DFT results

ωB97X-D3(BJ) predicts that gaseous RuCp(SiH3)(CO)2⁻ (doublet, anion of: dicarbonyl(cyclopentadienyl)(silyl)ruthenium) has an energy of zero-point vibrations of 3.393 eV.
DFT (r2SCAN) predicts that iridium on the gallium site in IGZO in No. 10 (Ga/Zn row ordering, q = +2) has a Bader charge on a single O atom at 1.8 Å from the defect centre of -0.97 e, a q_Bader(O) averaged over 2 atoms 1.9 Å from the defect center of -1.03 e, a Bader charge on a single O atom at 2.0 Å from the defect centre of -1.14 e, a Bader charge on a single O atom at 2.1 Å from the defect centre of -1.17 e, a Bader charge on a single Ga atom at 3.2 Å from the defect centre of 1.90 e and a q_Bader(Zn) averaged over 2 atoms 3.2 Å from the defect center of 1.32 e.
a collision-limit estimate on PBE0-D3(BJ) gives the gas-phase reaction AlMe2Cl(AsH3) → AlMe2Cl + AsH3 (remark: not checked against measurements) a maximum possible log10 k∞ at 200 °C, k∞ in s⁻¹ of 12.4.
r2SCAN+rVV10 predicts that MoO2Cl2 adsorbed on a full inhibitor layer of butylphosphonic acid (bound by BuPO3H2 + OH* → PC4H10O3* + H2O; 0.7 per nm²) on methylated amorphous SiO2 with 2.8 Si-CH3/nm² and 1.4 OH/nm² (model of SiOCH) (1.45 nm² of surface per supercell) (remark: not checked against measurements; one patch of a glass that a learned potential made; the slab may have a lower form) has an adsorption energy for molecular (undissociated) adsorption, negative if favorable of -0.92 eV.
transition-state theory on rev-vdW-DF2//r2SCAN+rVV10 gives the reaction [C5H6O2]H* + RuCpEt(CO)2 → [C5H6O2]Ru(C5H5)(CO)2* + C2H6 (RuCpEt(CO)2 = dicarbonyl(cyclopentadienyl)(ethyl)ruthenium) at a full inhibitor layer of acetylacetone (enol) (bound by Hacac → C5H7O2* + ½ H2; 2.5 per nm²) on clean Ru(0001) (1.57 nm² surface unit cell, gas-phase pressure of 10 Pa) (remark: not checked against measurements; an upper limit; assumes that the by-product leaves freely; the final products' energy is unknown; with estimated vibrations) a log10 of the net rate per site in s⁻¹ at 150 °C, ignoring competing reactions of -18.8, a log10 of the net rate per site in s⁻¹ at 250 °C, ignoring competing reactions of -15.8 and a log10 of the net rate per site in s⁻¹ at 350 °C, ignoring competing reactions of -13.7.
transition-state theory on RPBE//r2SCAN+rVV10 gives the reaction GeH3CH3(g) → GeH2CH3* + H* (dissociative adsorption) at the two atoms of one dimer (bare Si and bare Si) on unpassivated, adsorbate-free Si(001) surface, 2×1 (slab model with a 2.36 nm² lateral cell) (remark: r2SCAN+rVV10 missed its lab check on barriers) a log10 r (r in s⁻¹ per free site), from the gas phase at 1 Torr and 400 °C of -0.4, a log10 r (r in s⁻¹ per free site), from the gas phase at 1 Torr and 600 °C of 0.1, a log10 r (r in s⁻¹ per free site), from the gas phase at 1 Torr and 800 °C of 0.5 and a log10 r (r in s⁻¹ per free site), from the gas phase at 1 Torr and 1000 °C of 0.8.
HSE06 on r2SCAN geometries predicts that an In atom (neighbours O at 2.03, 2.03, 2.15 and 2.24 Å; nearest metal Zn at 3.01 Å; 2.07 Å from the defect) at an O vacancy (charge +1; the missing O was bonded to 1 In, 1 Ga and 1 Zn; nearest metals Ga at 1.7 Å, Zn at 2.0 Å, In at 2.1 Å, In at 3.3 Å and Zn at 3.4 Å) in amorphous phase of In-Ga-Zn-O with 2:1:2 cation stoichiometry (remark: a learned potential made the glass; the structure isn't a minimum in HSE06; this form is never the stable one in HSE06) has an integrated s spin density within the atom's PAW sphere of 0.008 electrons, a p-orbital spin population in the atom's PAW sphere of 0.021 electrons and a d component of the site-projected spin magnetisation (PAW sphere) of 0.011 electrons.
rev-vdW-DF2 gives AlMe2Cl adsorbed on θ-TaN(0001), with a full layer of NH in the places of the next N (adsorbed without dissociation, 1.12/nm²) (remark: not checked against measurements; an idealized termination; counts from the monomer, though the vapour can be largely dimers) an E_ads (negative for stable adsorption) of -0.99 eV.
r2SCAN with half a core hole predicts that an O atom (neighbours Ga at 1.87 Å (which has 4 O), Zn at 1.90 Å (4 O), Zn at 1.96 Å (4 O), Zn at 1.98 Å (4 O)) in amorphous phase of In-Ga-Zn-O with 1:3:2 cation stoichiometry (no defects, quench #1, broadening = 1 eV, energy calibrated to expt. ZnO peak) (remark: such values missed their lab check; a learned potential made the glass) has an O K-edge absorption onset at a cross section of 0.25 Mb of 532.97 eV, a centroid energy of the O K-edge absorption spectrum between 528 and 548 eV of 539.71 eV, an O K-edge NEXAFS peak position (1st of 2) of 536.4 eV and a hν at the 2nd of 2 O K-edge absorption maxima of 538.3 eV.
DFT (r2SCAN) gives an O atom (bonded to 2 In and 2 Zn; 2.83 Å from the defect) at an O vacancy (charge +2; the missing O was bonded to 4 Zn; nearest metals Zn at 2.2 Å, Zn at 2.3 Å, Zn at 2.5 Å, Zn at 2.6 Å and Zn at 2.7 Å) in amorphous phase of In-Ga-Zn-O with 1:3:6 cation stoichiometry (remark: such values missed their lab check; a learned potential made the glass) an electric quadrupole coupling constant C_Q of the O-17 nucleus of 2.54 MHz and a ηQ of 0.87.
ωB97M(2)//PBE0-D3(BJ) predicts that the gas-phase reaction IrF4 → IrF3 + F (remark: not checked against measurements) has a ΔH_diss(298 K) of the bond of 375.8 kJ mol⁻¹.
transition-state theory on optB88-vdW//r2SCAN+rVV10 gives HfCl4 adsorbed on a full inhibitor layer of butylphosphonic acid (bound by BuPO3H2 + OH* → PC4H10O3* + H2O; 5.4 per nm²) on a-Al2O3 (7.2 OH/nm²) (1.11 nm² surface unit cell, gas-phase pressure of 10 Pa) (remark: not checked against measurements; one patch of a glass that a learned potential made; the reference layer relaxed to a lower form; the slab has a lower form; with estimated vibrations) a log10(θ) at adsorption-desorption equilibrium for the intact molecule, 250 °C, reactions ignored of -8.1.
r2SCAN+rVV10//rev-vdW-DF2 predicts that a layer of CH3CH(CH3)O adsorbed on the silicon-terminated (021) face of C49-TiSi2 (indexed with a < c < b) (slab area 1.36 × 10⁻¹⁴ cm² per cell) (remark: not checked against measurements) has an average formation energy per adsorbate at a coverage of 0.7 nm⁻², relative to gas-phase CH4, H2O and H2 of 0.56 eV, an average formation energy per adsorbate at a coverage of 1.5 nm⁻², relative to gas-phase CH4, H2O and H2 of 0.60 eV, an average formation energy per adsorbate at a coverage of 2.2 nm⁻², relative to gas-phase CH4, H2O and H2 of 0.66 eV, an average formation energy per adsorbate at a coverage of 2.9 nm⁻², relative to gas-phase CH4, H2O and H2 of 0.80 eV, an average formation energy per adsorbate at a coverage of 3.7 nm⁻², relative to gas-phase CH4, H2O and H2 of 0.89 eV and an average formation energy per adsorbate at a coverage of 4.4 nm⁻², relative to gas-phase CH4, H2O and H2 of 1.04 eV.
r2SCAN-D4//ωB97X-D3(BJ) gives the product complex of the gas-phase ligand exchange TiCl4 + AlH(CH3)2 → TiHCl3 + Al(CH3)2Cl (singlet) (remark: not checked against measurements) a relative enthalpy at 298 K (vs. separated reactants) of -69.0 kJ mol⁻¹.
PBE0-D3(BJ) predicts that the gas-phase reaction SiH(CH3)3 → Si(CH3)3 + H (remark: not checked against measurements) has an enthalpy of reaction at 298 K of 373.8 kJ mol⁻¹ and a ΔS_rxn (298 K, 1 bar) of 120 J/(mol K).
scalar-relativistic r2SCAN predicts that the Cs–Ta pair (neutral atoms, isolated) (lowest-lying electronic state obtained) has an E(next) − E(lowest) for the electron configurations found at R = 1.8 Å of 0.89 eV, an E(next) − E(lowest) for the electron configurations found at R = 2 Å of 0.32 eV, an E(next) − E(lowest) for the electron configurations found at R = 2.2 Å of 0.10 eV, an E(next) − E(lowest) for the electron configurations found at R = 2.4 Å of 0.13 eV, an E(next) − E(lowest) for the electron configurations found at R = 2.6 Å of 0.03 eV and an E(next) − E(lowest) for the electron configurations found at R = 2.8 Å of 0.20 eV.
r2SCAN+rVV10 predicts that a cluster of 4 Cu atoms on pristine, unpassivated wurtzite ZnO(10-10) (most favorable lying-down configuration) (remark: the flat form isn't level) has a minimum Cu-Cu interatomic distance in the cluster of 2.29 Å, a min. distance to a surface oxygen atom of 1.89 Å, a Bader net charge on the supported cluster (positive = electron-deficient) of 0.46 e, a total Hirshfeld spin moment of the cluster of 0.0 Bohr magnetons and a cluster/support interaction energy with the isolated cluster kept at its adsorbed geometry (positive for attraction) of 5.03 eV.
LAK on r2SCAN geometries gives a Zn atom (bonded to 4 O; 3.54 Å from the defect) at an O vacancy (charge +2; the missing O was bonded to 2 Ga and 2 Zn; nearest metals Ga at 2.1 Å, Zn at 2.4 Å, Zn at 2.8 Å, Ga at 3.0 Å and Zn at 3.4 Å) in non-crystalline Ga-Zn oxide of metal composition Ga:Zn = 1:2 (remark: such values missed their lab check; a learned potential made the glass; includes a lasting rearrangement of the glass) a nuclear quadrupole coupling constant C_Q of ⁶⁷Zn of 28.9 MHz.
r2SCAN+rVV10 gives the removal of one surface atom as Mo(g) on clean Mo(100) surface after uptake of 1.3 Cl atoms/nm² (periodic surface cell, 0.79 nm² in area) (remark: not checked against measurements; a rebuilt layer, which a real surface needn't reach; an upper bound; r2SCAN+rVV10's magnetism here may be an artefact) a ΔE_rem (minimum over sites found, any ligands supplied by the surface) of 6.37 eV.
optB88-vdW//rev-vdW-DF2 predicts that the reaction Ru(chd)(CO)3* → Ru(chd)(CO)2* + CO* on Al-terminated RuAl(100) (chd: 1,3-cyclohexadiene) (remark: this method puts whole depositions too far uphill; an adsorbed state has a lower form, perhaps behind a barrier) has a reaction energy at infinite separation of the adsorbed species of -1.25 eV.
DFT (r2SCAN) gives a titanium interstitial in beta-silicon nitride in No. 176 (spin state with total moment 1 μB for defect charge -1 and 0 μB for defect charge -2) (remark: one charge is never the lowest (negative U); such barriers missed their lab check, and real ones can be far lower) an electron capture barrier Eb (classical, CCD, initial charge state q = -1) of 0.00 eV, a Marcus barrier height for electron trapping at the defect with charge -1 of 0.00 eV and a nonradiative hole capture barrier in the Marcus approximation, charge state -2 before capture of 1.93 eV.
DFT (r2SCAN) predicts that an O atom (bonded to 1 In and 3 Zn; 2.84 Å from the defect) at interstitial H (charge +1; as a hydroxyl; nearest metals Zn at 2.3 Å, Zn at 2.4 Å, Zn at 2.4 Å, Zn at 2.5 Å and Zn at 2.9 Å) in non-crystalline In-Zn oxide of metal composition In:Zn = 1:5 (remark: such values missed their lab check; a learned potential made the glass; includes a lasting rearrangement of the glass) has an electric quadrupole coupling constant C_Q of the O-17 nucleus of 2.24 MHz and a ηQ of 0.61.
r2SCAN+rVV10 gives ZrO2 (polar orthorhombic Pca2₁) doped with Y on 6.25% of the cation sublattice and charge-balanced by vacancies on 1.56% of O sites (ε = +2% (biaxial), (111) film, Zr30Y2O63 SQS supercell, uniform P reversal, spacer and polar layers trading places) (remark: this method missed its lab check; real films switch at far lower fields) an ideal coercive field from the steepest point of the switching energy profile, forward of 4.9 MV/cm and an Ec (intrinsic, max. path slope, backward) of 2.8 MV/cm.
PBE0-D3(BJ) predicts that the gas-phase reaction AlCl2(OH) → AlCl(OH) + Cl (remark: not checked against measurements) has a ΔH_diss(298 K) of the bond of 475.6 kJ mol⁻¹ and a ΔS_rxn at 298 K and 1 bar of 133 J/(mol K).
LAK + Boltzmann transport with a constant mean free path gives ZrRe2 in No. 194 (r2SCAN-optimized geometry) (remark: the same calculation in r2SCAN missed its lab check) a weak-field ordinary Hall coefficient at 295 K with the magnetic field along the a axis of -0.758 ×10⁻¹⁰ m³/C, a low-field ordinary RH (295 K, H ∥ c) of 3.27 ×10⁻¹⁰ m³/C and a directionally averaged low-field Hall coefficient R0 at T = 295 K of 0.586 ×10⁻¹⁰ m³/C.
r2SCAN+rVV10 gives Hf0.5Zr0.5O2 (polar orthorhombic Pca2₁) doped with Gd on 6.25% of the cation sublattice and charge-balanced by vacancies on 1.56% of O sites (film orientation (111), biaxial strain +2%, one Hf15Zr15Gd2O63 SQS, switching path: uniform, via Pbcm, oxygen through the cation planes) (remark: this method missed its lab check; real films switch at far lower fields) an ideal coercive field from the steepest point of the switching energy profile, forward of 18.6 MV/cm and an Ec (intrinsic, max. path slope, backward) of 17.0 MV/cm.
r2SCAN + harmonic transition-state theory predicts that an O vacancy near the interface of amorphous SiO2 on amorphous InGaZnO4 (0.3 Å into the amorphous SiO2 from interface 1, total charge +1, reaction: H in the O vacancy → the vacancy + H on a nearby anion) (remark: one path at one site in one model; may include a change elsewhere in the stack; only H's modes are counted; no tunnelling; not checked against measurements) has a forward H/D kinetic isotope effect at 125 °C of 2.1, a forward H/D kinetic isotope effect at 400 °C of 1.7, a hydrogen-to-deuterium isotope effect on the backward reaction rate at 125 °C of 4.3 and a hydrogen-to-deuterium isotope effect on the backward reaction rate at 400 °C of 2.5.
rev-vdW-DF2 predicts that interstitial Ti inside the layer in free-standing monolayer 2H-MoS2 has a preferred charge state when the Fermi level lies at the middle of the band gap of 0.00 e.
DFT (r2SCAN) predicts that R3m InGaZnO4 with 2.78% of the O atoms replaced by Se (1.4×10²¹ cm⁻³) (crystal with Ga and Zn in separate layers, periodic array of neutral dopants, site beside 1 Ga and 3 Zn, at the undoped r2SCAN lattice, site symmetry m) (remark: not checked against measurements; the cell's shape limits the site symmetry; another form is close in energy, and other methods may prefer it) has an average Se nearest-neighbor distance of 2.325 Å, a shortest nearest-neighbour bond length at the selenium atom of 2.313 Å, a largest first-shell Se–neighbor separation of 2.356 Å, a displacement Δr of Se relative to the host lattice site of 0.26 Å and a mean NN distance dNN of the replaced atom (undoped host) of 1.988 Å.
binary-encounter-Bethe (BEB) theory on Hartree-Fock orbitals with an ωB97M-V threshold predicts that gaseous YO(OH) (name: hydroxooxoyttrium) (remark: not checked against measurements; Hartree-Fock's electronic state may differ from DFT's) has a Maxwellian-averaged ionization rate coefficient at an electron temperature of 2 eV of 5.5e-16 m³/s, a Maxwellian-averaged ionization rate coefficient at an electron temperature of 3 eV of 3.4e-15 m³/s, a Maxwellian-averaged ionization rate coefficient at an electron temperature of 5 eV of 1.7e-14 m³/s and a Maxwellian-averaged ionization rate coefficient at an electron temperature of 10 eV of 7.2e-14 m³/s.
hybrid DFT (HSE06) gives CaAg in No. 63 (DFT-r2SCAN optimised structure, a0 < c0 < b0) a ballistic conductance per unit area across the (111) plane of 0.572 ×10¹⁵ S/m².
optB88-vdW//rev-vdW-DF2 predicts that Rh2Si (111) in No. 62 (outer planes as cut: Rh/Rh/Si/Si at depths of 0.0/0.2/0.3/0.5 Å, axes: 5.5 × 3.9 × 7.4 Å) (remark: not checked against measurements) has a surface energy per unit area (at mid-range chemical potentials) of 2.4 J m-2.